DFT results

[ωB97X-D3(BJ)] post-reactive complex for InHF2 + AlH3 → InH2F + AlH2F (ligand exchange, gas phase), singlet state: Mayer bond index of the additional F–Al bond joining the two reactants = 0.76, Hirshfeld group charge Q of the atoms originating from the first reactant = -0.12 e